{"formula": "chalcopyrite MgSiAs2", "case": "vanadium at the magnesium position, sublattice concentration 1/10", "xc": "LDA", "total magnetization of the cell [μ_B]": 3.001, "maximum local spin moment [μ_B]": 2.294}
{"formula": "La3NbO7", "sg": "Cmcm", "case": "calcium at the lanthanum position (4-fold site), 16.7% Ca substitution", "xc": "GAM", "total magnetization of the cell [μ_B]": 1, "maximum local spin moment [μ_B]": 0.121}